Calculated properties

Formula	Symmetry	Case	Functional	Result
AgVAsO6	No. 15	T/K = 600	r²SCAN	median speed (heat carriers along the best direction) 2.3 km/s; median lifetime (heat carriers along the best direction) 4.5 ps
barium scandium aluminum sulfide (Ba2ScAlS5)	No. 36	T/K = 600	r2SCAN+rVV10	median speed (heat carriers along the worst direction) 2.1 km/s; median lifetime (heat carriers along the worst direction) 14 ps
BaSnTeO6	P312	at 300 K	r²SCAN	median speed (heat carriers along the best direction) 2.0 km/s; median lifetime (heat carriers along the best direction) 13 ps
calcium yttrium oxide (CaY2O4)	No. 62	T/K = 300	r²SCAN	median speed (heat carriers along the best direction) 2.3 km/s; median lifetime (heat carriers along the best direction) 1.4 ps
monoclinic zinc metasilicate pyroxene	-	T/K = 600	r²SCAN	median speed (heat carriers along the worst direction) 2.2 km/s; median lifetime (heat carriers along the worst direction) 1.8 ps
LaBiO2Se	No. 11	T/K = 600	r²SCAN	median speed (heat carriers along the best direction) 1.6 km/s; median lifetime (heat carriers along the best direction) 2.4 ps
ErZnAsO	P4/nmm	at 300 K	r²SCAN	median speed (heat carriers along the worst direction) 2.1 km/s; median lifetime (heat carriers along the worst direction) 35 ps
Ba2VO(PO4)2	No. 15	T/K = 300	r2SCAN+U	median speed (heat carriers along the best direction) 1.9 km/s; median lifetime (heat carriers along the best direction) 1.4 ps
β-FeSe	P4/nmm	at 300 K	r2SCAN+rVV10	median speed (heat carriers along the best direction) 1.6 km/s; median lifetime (heat carriers along the best direction) 14 ps
SrGe2O5	No. 64	T/K = 300	r²SCAN	median speed (heat carriers along the worst direction) 2.1 km/s; median lifetime (heat carriers along the worst direction) 5.1 ps
CrPSeS3	No. 12	T/K = 600	r2SCAN+rVV10	median speed (heat carriers along the worst direction) 1.5 km/s; median lifetime (heat carriers along the worst direction) 21 ps
Y2CuZnAs2O2	P-4m2	at 300 K	r²SCAN	median speed (heat carriers along the best direction) 2.0 km/s; median lifetime (heat carriers along the best direction) 3.4 ps
layered hexagonal MgMoN2	-	T/K = 600	r²SCAN	median speed (heat carriers along the worst direction) 3.7 km/s; median lifetime (heat carriers along the worst direction) 10 ps
ScPSe2S2	No. 2	T/K = 300	r2SCAN+rVV10	median speed (heat carriers along the best direction) 1.9 km/s; median lifetime (heat carriers along the best direction) 12 ps
calcium tin sulfide (Ca3Sn2S7)	No. 173	T/K = 300	r2SCAN+rVV10	median speed (heat carriers along the best direction) 2.7 km/s; median lifetime (heat carriers along the best direction) 14 ps
DyBi2O4Cl	P4/mmm	at 600 K	r²SCAN	median speed (heat carriers along the best direction) 2.0 km/s; median lifetime (heat carriers along the best direction) 5.2 ps